| crystal | space group | case | theory | remark | result |
|---|---|---|---|---|---|
| unfunctionalized RuAl(110) | - | ordered monolayer of the carboxylic acid C13H23F3O2 (R-COOH → RCOO* + ½ H2, R = 12,12,12-trifluorododecyl), areal density 3.99 nm⁻², 1-molecule supercell | r²SCAN+rVV10 on rev-vdW-DF2 geometries | this kind of calculation missed its lab check; r2SCAN+rVV10's magnetism here may be an artefact; such changes were mostly too negative | overlayer-induced change in work function ΔW 0.11 eV |
| beta-gallium sesquioxide | - | Be_Ga–Ca_Ga pair, charge-state-specific ground-state geometry | DD-r²SCAN | the pair may not be bound; its two charges lie on unlike sites or axes; not checked against measurements | (-/2-) level relative to the valence band maximum 2.67 eV; d(ET − EV)/dp, -1/-2 level 6 meV/GPa; d(EC − ET)/dp, -1/-2 level 39 meV/GPa |
| Si DB backed by three Si atoms near the Si(001)/HfSiO4 interface | - | 0.6 Å into the Si from interface 1, the upper (001) face of Si against HfSiO4, total charge 0, reaction: Si-H + H2O → Si-OH + H2 | r2SCAN | one path at one site in one model; only H's modes are counted; not checked against measurements | zero-point energy of the transition state minus that of the reactant state, with hydrogen -0.143 eV; ΔE_ZPE‡ (forward, D) -0.101 eV; ZPVE correction to the reverse reaction barrier with H 0.010 eV; zero-point energy correction to the reverse barrier for deuterium 0.007 eV; ZPE correction to ΔE_rxn with ordinary hydrogen (protium) -0.154 eV; ΔZPE of reaction for D -0.109 eV |
| H2 adsorbed on Mo(321) precovered with 7.2 Cl per nm² | - | 1.11 nm² cell | optB88-vdW//rev-vdW-DF2 | the same calculation in rev-vdW-DF2 missed its lab check on clean surfaces | ΔE_ads (negative for stable adsorption) -0.18 eV |
| an O vacancy with added H near the interface of monoclinic HfO2(001) on amorphous SiO2 | - | 0.7 Å into the monoclinic HfO2 from interface 1 | HSE06 | one site in one model; its rebonding leaves an atom further out short of a bond | total spin magnetic moment (q = 0) 1 Bohr magnetons; shortest interatomic distance from the H atom to a bonded neighbour, Hf, charge state 0 1.892 Å; intrinsic atomic orbital (IAO) partial charge of H in charge state 0 -0.31 e; largest Hirshfeld-projected spin on any one atom, an Si atom, charge state 0 0.68 Bohr magnetons |
| SiH2I adsorbed on Ru/Si-terminated CsCl-type RuSi(110) precovered with 3.1 PF3 per nm² | - | 0.97 nm² cell | optB88-vdW//rev-vdW-DF2 | the same calculation in rev-vdW-DF2 missed its lab check on clean surfaces | energy of formation from SiH4(g), HI(g) and H2(g) -2.10 eV; change in adsorption energy relative to the clean surface (positive = weaker binding) 0.16 eV |
| C (carbon) | #227 | Zr_C center, charge +1, spin 1/2, about Cs symmetry, nucleus: C with 4 C at 1.51 to 1.55 Å, 2.21 Å from the atom with the most spin, mean of 2 alike | HSE06 | - | isotropic HFCC for ¹³C 26.3 MHz; anisotropic ¹³C HFC A_aniso (A∥ = A_iso + 2A_aniso) 4.62 MHz; N↑ − N↓ in the atom's Voronoi cell 0.035 electrons; integrated s spin density inside the atomic PAW sphere 0.004 electrons; PAW-sphere p spin population of the atom 0.022 electrons |
| Nb (columbium) | #229 | B trapped at a vacancy, equilibrium vacancies, 1 bar B2H6 + 1 bar H2, compound formation excluded | PBEsol on rescaled r²SCAN geometries | not checked against measurements; beyond the dilute limit, so only a formal value | common logarithm of the equilibrium B-to-host atom ratio in solid solution at 400 °C -1.7; common logarithm of the equilibrium B-to-host atom ratio in solid solution at 800 °C 1.9 |
| Al3Sc (scandium trialuminide) | #221 | free-standing 1.3 nm thick (110) film, 9 atomic layers, Al-terminated on both sides, ordered H adlayer of 4.2 atoms/nm² on the top surface, T = 300 K, transport along [001] | PBEsol on rescaled r²SCAN geometries | not checked against measurements | ballistic conductance per unit width G/W 9.74 G₀/nm; area-normalized ballistic conductance 0.582 ×10¹⁵ S/m²; Sharvin conductance per unit area relative to the bulk value 0.996; σ/σ_bulk in the constant relaxation time approximation with τ = τ_bulk 0.681; ballistic conductance relative to the clean film along the same crystal direction 0.932 |
| near-interface C interstitial in the nitrided SiO2/4H-SiC(11-20) stack | - | 0.9 Å into a-SiO2 from interface 2, q = +2: 1 N neighbours, q = -2: 1 H + 1 O + 2 Si neighbours | HSE06 | one site in one model; this method missed its lab check | optical charge-transition level from charge +1 to 0, relative to the 4H-SiC VBM 0.94 eV; Franck-Condon relaxation energy in charge state 0 after the vertical transition from +1 0.79 eV; optical charge-transition level from charge 0 to +1, relative to the 4H-SiC VBM -0.17 eV; Franck-Condon relaxation energy in charge state +1 after the vertical transition from 0 0.32 eV; mass-weighted structural difference between the equilibrium geometries in charge states +1 and 0 1.3 amu^½ Å |
| Si (elemental silicon) | - | B_Si–Si_i pair, N↑ − N↓ equivalent to 1 μB at q = 0 and 0 μB at q = -1 | r2SCAN | one charge is never the lowest (negative U); this method missed its lab check | (0/-) level relative to the valence band maximum 0.59 eV; (0/-) level's depth below the conduction band minimum 0.18 eV |
| AlN (aluminium nitride) | - | P_Al center, N↑ − N↓ equivalent to 0 μB at q = +2 and 1 μB at q = +1 | r2SCAN | one charge is never the lowest (negative U); such values missed their lab check | Franck–Condon shift dFC in charge state +2, from the geometry of charge state +1 1.93 eV; HR factor, q = +2, starting at the q = +1 geometry 29; energy of the effective phonon mode at charge +2, 1D configuration coordinate for the +2/+1 transition 64 meV; energy of the effective phonon mode at charge +1, 1D configuration coordinate for the +2/+1 transition 58 meV; full width at half maximum of the emission band at 0 K for hole capture at charge +1 0.83 eV |
| clean m-ZrO2(-111) | - | etch step *OH + *OH → *O + H2O(g) (H2O forming from OH and a neighbouring OH; once the site has reacted with 2 HF), simulation cell with a 1.33 nm² cross-section parallel to the surface | transition-state theory on ωB97M-V//r²SCAN+rVV10 | not checked against measurements; the initial surface may have a lower form; the products lie above the transition state | lg(k/s⁻¹) for passage over the barrier at 25 °C -13.7; lg(k/s⁻¹) for passage over the barrier at 250 °C -2.1; lg(k/s⁻¹) for passage over the barrier at 600 °C 4.1 |
| tetragonal (P42/nmc) Hf0.5Zr0.5O2 with Ba on 6.25% of the cation sites and W on 6.25% of the cation sites | - | stress-free, one quasi-random Hf14Zr14Ba2W2O64 cell | r2SCAN | the same calculation in r2SCAN+rVV10 missed its lab check; the tetragonal cell is distorted, and is tetragonal only on average | mean static k value at fixed strain 34.8; lowest eigenvalue of the clamped static dielectric tensor 23.8; intermediate principal static dielectric constant at constant strain 38.2; largest principal static relative permittivity ε^S 42.5 |
| Br-covered (11.5 per nm²) rearranged C54-TiSi2(001), starting from the bare surface | - | reaction Br(g) → Br(surface), simulation cell with a 1.57 nm² cross-section parallel to the surface | RPBE//r²SCAN+rVV10 | not checked against measurements; a rebuilt layer, which a real surface needn't reach | mean energy change of the reaction on going from zero to this coverage -2.39 eV |
| GaAs (gallium monoarsenide) | - | N_As–Se_As pair, charge 0, spin 1/2, about Cs symmetry, nucleus: Ga with 4 As at 2.45 to 2.47 Å, 7.61 Å from the atom with the most spin, mean of 2 alike | DD-PBE0 on HSE06 geometries | this charge is never the stable one; the cell is far too small for this state; rough, as it's sensitive to the k-mesh; the isotropic part lacks core polarization | A_iso(⁶⁹Ga) 150 MHz; ⁶⁹Ga anisotropic hyperfine parameter b (A∥ = a + 2b) 2.02 MHz |